When Ce2H4S in R-3m is calculated with r2SCAN, the hole effective density of states (Nv) at 300 K is 3.9e+20 per cm³, the energy separation to the next valence band of the same spin is 0.00 eV and the E_VBM − E_VBM(opposite spin) is 1.47 eV.
We ran r2SCAN on AmB4O8 in C2/c and found that its hole effective density of states (Nv) at 300 K is 2.8e+20 per cm³, its energy separation to the next valence band of the same spin is 0.00 eV and its E_VBM − E_VBM(opposite spin) is 0.35 eV.
We ran r²SCAN+U on K2NiZr2F12·6H2O in P21/c and found that its hole effective density of states (Nv) at 300 K is 7.4e+20 per cm³, its energy separation to the next valence band of the same spin is 0.00 eV and its E_VBM − E_VBM(opposite spin) is 0.28 eV.
We ran r2SCAN on TlNpNbO6 in P-31c and found that its hole effective density of states (Nv) at 300 K is 6.8e+19 per cm³, its energy separation to the next valence band of the same spin is 0.09 eV and its E_VBM − E_VBM(opposite spin) is 0.29 eV.